First-principles data

Crystal  System  Functional  Height of the fluorine atom over the uppermost atoms of the pristine surface [Å]  Distance from the fluorine atom to its nearest molybdenum neighbor [Å]  Distance from F to its nearest F neighbor in the adlayer [Å]  Atoms-in-molecules (AIM) charge of fluorine [e]
interstitial F atom just below the stepped (321) surface of molybdenum  least strongly bound atom of the F adlayer (10.8 nm⁻², 6 per cell), lowest-energy site at a depth of up to 2.15 Å, other adatoms remaining on the surface  rev-vdW-DF2  -2.41  2.09  3.14  -0.81